Computed values

compound, case, functional, remark, calculated electronic band gap (counting any defect levels) [eV]
tetragonal (P42/nmc) Hf0.5Zr0.5O2 with Sc on 6.25% of the cation sites and compensating vacancies on 1.56% of the O sites, "stress-free, one quasi-random Hf15Zr15Sc2O63 cell", HSE06 on r²SCAN+rVV10 geometries, not checked against measurements, 5.7
Mg-Zr co-doped wurtzite AlN with 12.5% Mg and 12.5% Zr on the cation sites, "cell and ions relaxed to zero stress, single Al₃₆Mg₆Zr₆N₄₈ SQS cell", HSE06, this method missed its lab check, 3.1